Simulation summary

## hydroxylated wurtzite ZnO(0001) (5.6 bridging OH/nm²), surface Zn atom (bonded to 4 O, and to I of the adsorbate; 1.1 Å below the adsorbate-free surface's top heavy atom) beside the adsorbed product of the step O-H* + SnI4 → O-SnI3* + HI, coverage 0.92 per nm²
HSE06 ΔSCF on r2SCAN+rVV10 geometries results
remark: its lab check passed, but had no case like this; the slab has an unscreened polarization field; the slab's own field lowers the top's lines by roughly 0.2 eV against the substrate's; the product may have lower forms
Zn 2p3/2 chemical shift referenced to the substrate's own Zn 2p3/2 line: 0.46 eV